Calculated properties

r²SCAN+rVV10 gives a top Sn atom (originally bonded to 6 F) carrying 4 CH3COO (the surface has 4 F fewer) on (001) facet of SnF4 (1.65 nm² slab cell) a QTAIM charge of the Sn atom of 2.63 e, a total net charge on the ligands (Bader) of -2.27 e, an outward shift of the Sn atom of 2.68 Å, a shortest bond length between the Sn atom and the surface of 2.16 Å and a number of bonds still linking the Sn atom to the surface of 1.